First-principles data

When K3La2ScSe6 in C2/m is calculated with r²SCAN+rVV10, the effective hole mass parallel to a is 0.73 m_0, the hole mass along the b-axis is 0.74 m_0 and the hole effective mass mh* normal to the (001) plane is 3.4 m_0.
When triclinic C₁₈H₁₈Cl₂N₂O₂ in P1̄, triclinic is calculated with r²SCAN+rVV10, the effective hole mass parallel to a is 1.1 m_0.
When Ca8H2As4O in I4/mmm is calculated with DFT (r2SCAN), the effective mass of holes in the a–b plane is 1.6 m_0 and the mh* (∥ c) is 0.32 m_0.
When rhombohedral ordered KI₀.₅Cl₀.₅ in R3̄m, rhombohedral is calculated with r²SCAN+rVV10, the effective mass of holes in the a–b plane is 1.8 m_0.